DFT results

compound  space group  system  theory  remark  highest zone-center phonon frequency [cm-1]
CsMgAgS2  Cmme  +1.5% biaxial strain in the (010) plane  DFT (PBEsol)  without LO-TO splitting  374
Pd4GeSi  P4/mmm  -  hybrid DFT (HSE06)  without LO-TO splitting  360
In4AlN5  Imm2  uniaxial strain ε = -1.2% along [010]  DFT (PBEsol)  without LO-TO splitting  671
CuInAl3GaO8  R3m  -1.5% biaxial strain in the (0001) plane, other dimensions held  hybrid DFT (HSE06)  without LO-TO splitting  818
PbMoF6  R-3  -  PET-OMat-S (machine-learned potential)  without LO-TO splitting  561
Cu3PSe4  P-43m  -  DFT (r2SCAN)  without LO-TO splitting  316
CdHgS2  I-42d  -  DFT (PBEsol)  without LO-TO splitting  284
Sr2Ag  Pnnm  at 2 GPa  hybrid DFT (HSE06)  without LO-TO splitting  138
CsCl-type CoHf  -  in the CoIn lattice  MACE-MPA-0 (machine-learned potential)  without LO-TO splitting  142
LaCo2B2  I4/mmm  ε_biax = -2% in the (001) plane  DFT (PBEsol)  without LO-TO splitting  635
corundum V2O3  R-3c  -3% biaxial strain in the (10-10) plane, other dimensions held  DFT (PBEsol)  without LO-TO splitting  710
ZrIrZnIn  F-43m  uniaxial strain ε = +1% along [110]  DFT (r2SCAN)  without LO-TO splitting  197
BeZn3Se4  P-4m2  -  DFT (r2SCAN)  without LO-TO splitting  507
In3IrAu2  P4/mmm  -  DFT (PBEsol)  without LO-TO splitting  160
LaAuZnSb2  P3m1  -  DFT (r2SCAN)  without LO-TO splitting  176
Pd8TeS  P-4  ε_biax = -0.8% in the (001) plane  DFT (r2SCAN)  without LO-TO splitting  269
In2Al3AsBi4  R3m  in the In2Al3AsSb4 lattice  PET-OMAD-S (machine-learned potential)  without LO-TO splitting  316
HfTi2S5Se  P3m1  -  r2SCAN+D3(BJ)  without LO-TO splitting  372
VWCN  Pmn21  -  PET-OMAD-S (machine-learned potential)  without LO-TO splitting  794
NbTi5C6  P-3m1  +3% [0001] uniaxial strain, lateral dimensions fixed  DFT (r2SCAN)  without LO-TO splitting  707
Li4In3Ga  P4/mmm  -  DFT (PBEsol)  without LO-TO splitting  330
HgBe5S3Se3  P3m1  -  hybrid DFT (HSE06)  without LO-TO splitting  638
HfPtZn2  F-43m  -  DFT-LDA  without LO-TO splitting  180
CdZn3SSe3  P3m1  -  DFT (PBEsol)  without LO-TO splitting  312
B3N2P  C222  -  DFT (r2SCAN)  without LO-TO splitting  1122
Si4GeSn3  R3m  +1% biaxial strain in the (0001) plane  PET-OMAD-S (machine-learned potential)  without LO-TO splitting  444
NiAl4Si  P4/mmm  in the PtAl4Si lattice  PET-OMat-S (machine-learned potential)  without LO-TO splitting  332
MgRuIrSn  F-43m  -  PET-OMat-S (machine-learned potential)  without LO-TO splitting  294
TeSe3O8  Ama2  uniaxial strain ε = -2% along [010]  rVV10  without LO-TO splitting  834
SnCO2Cl  C2/m  -  DFT (PBEsol)  without LO-TO splitting  1644
Sc4Si3GeO14  Pm  -  DFT (r2SCAN)  without LO-TO splitting  1045
Ga4AlAs3Sb2  R3m  +2.4% biaxial strain in the (10-10) plane  DFT (PBEsol)  without LO-TO splitting  340